Computed values

Compound, Case, Theory, Remark, Ground-state partial charge on Pt from Bader analysis [e], Bader charge of Pt with the core hole (hole charge included) [e]
bare Pt(111), "surface Pt atom (bonded to H and 9 Pt; level with the adsorbate-free surface's top heavy atom; one of 2 alike) beside reacted SiHMe3 (split into C3H9Si (on Pt) and H (on Pt)), coverage 0.94 per nm²", r2SCAN on r2SCAN+rVV10 geometries, other products may be lower, -0.04, 0.02